## CuNi2Co in P4/mmm, (110) facet, 5.2 Å film
HSE12s results
remark: doubtful: it includes the strain energy of another functional's geometry
surface energy σ: 0.79 J/m²

## Mg4Hg3CdS2Se6 in Cm
DFT (PBEsol) results
remark: doubtful: the gap is so narrow that the bands may be inverted
direction-averaged hole mass mh (harmonic mean): 0.148 mₑ